DFT results

Compound & Space group & Case & Functional & Result \\
\hline
BaGeSb & P-6m2, no. 187 & using the BaGeAs cell parameters & HSE06 & density of states within about 0.2 eV of the Fermi energy 0.436 states/eV per atom \\
SnLa4Ge3 & Cm, no. 8 & -3% biaxial strain parallel to (010), zero out-of-plane strain & SCAN & density of states within about 0.2 eV of the Fermi energy 0.824 states/eV per atom \\
AlWO4 & C2/m, no. 12 & - & DD-r2SCANH & theoretical Eg (direct) 2.905 eV \\
CuTiSc & P4/nmm, no. 129 & - & r²SCAN & electron-phonon resistivity at 300 K 67.9 μΩ cm \\
Ga3ZnMn4Ge4 & Amm2, no. 38 & - & r²SCAN & average distance from Zn to its 9 nearest neighbors 2.725 Å \\
SnCdNa2S3Se & Cm, no. 8 & - & PBEsol & me* 0.22 m₀ \\
Pt8Mo & I4/mmm, no. 139 & - & r2SCAN+SOC & density of states within about 0.2 eV of the Fermi energy 0.951 states/eV per atom \\
ZnMg4Se5 & R3m, no. 160 & +3% [1-100] uniaxial strain & PBEsol & E_strain 3.451 meV/atom; σ_uniaxial (tensile > 0) 1.489 GPa \\
Al4NP2As & P-4m2, no. 115 & using the Ga4NP2As cell parameters & HSE06 & theoretical band gap Eg 1.60 eV \\
Zn3Ga4Ba & P4/mmm, no. 123 & - & HSE06 & density of states within about 0.2 eV of the Fermi energy 0.407 states/eV per atom \\
Nb2Co3O8 & P-1, no. 2 & - & vdW-DF-cx & density of states within about 0.4 eV of the Fermi energy 0.615 states/eV per atom; spin polarization near EF -96.55 %; largest single-site spin moment (m_max) 2.536 μB \\
GaSc2Y3N6 & C2/m, no. 12 & using the Y3Sc2InN6 cell parameters & HSE06 & theoretical band gap Eg 1.53 eV \\
PdZr2N & P6_3/mmc, no. 194 & - & PBEsol & elastic stiffness coefficient c33 311.2 GPa; elastic stiffness coefficient c44 54.06 GPa; Poisson's ratio νH in the Hill approximation 0.342; longitudinal acoustic velocity (polycrystalline average) 5.632 km s⁻¹; polycrystalline transverse sound velocity 2.763 km s⁻¹; elastic Debye temperature θD 372.1 K \\
Al4GaAsSb4 & R3m, no. 160 & (0001)-plane biaxial strain: -3% & PBEsol & V/N 26.7 Å³/atom \\
Ga6Se5S & P3m1, no. 156 & +1.6% [1-100] uniaxial strain & HSE06+D3(BJ) & theoretical Eg (direct) 1.685 eV; E_strain 1.816 meV/atom; σ_uniaxial (tensile > 0) 1.563 GPa \\
MgYZnGa & F-43m & - & PET-MAD-S 1.6 (machine-learned potential) & longitudinal acoustic velocity (polycrystalline average) 4.341 km s⁻¹; polycrystalline transverse sound velocity 2.289 km s⁻¹; elastic Debye temperature θD 280.9 K \\